Calculations on the (0001) surface plane of hexagonal gallium telluride with r2SCAN+rVV10 yield an E_surf of 0.1 J m-2. With DFT (r2SCAN), we obtain for the (130) surface of TbNiGa4 (Cmcm) (no spin) a workfunction of 4.5 eV. With DFT (r2SCAN), we obtain for B2 PdMg a net magnetization of 0.0 μB/atom. With r2SCAN+rVV10, we obtain for triclinic WPb15S48 (No. 1) a compression modulus of 19 GPa. With r2SCANh, we obtain for monoclinic Zn2Si2SbAs3 (No. 5) a theoretical smallest direct band-gap energy Eg,dir of 1.49 eV, a theoretical band gap with SOC of 1.40 eV, a theoretical density of 4.86 g cm⁻³ and an E_compound − E_competing phases of 32 meV per atom. Calculations on ZnTe (P63mc) with r2SCAN+rVV10 yield a shear modulus of 25 GPa and a modulus of elasticity in tension of 65 GPa. In the lab, ZnTe (F-43m) shows a shear modulus of 23.5 GPa and a Young's modulus of 61.1 GPa. Calculations on tetragonal Nb2La3N6 (No. 139) with DFT (r2SCAN) yield a theoretical density of 6.81 g cm⁻³, an E_compound − E_competing phases of -208 meV per atom, a cohesive energy per atom of 6.41 eV/atom and a total DOS at the Fermi energy of 0.17 per eV per atom. Calculations on monoclinic KRbCO3 (No. 15) with DFT (r2SCAN) yield a self-trapped hole level depth of 1.86 eV and an EST (hole) of 0.85 eV.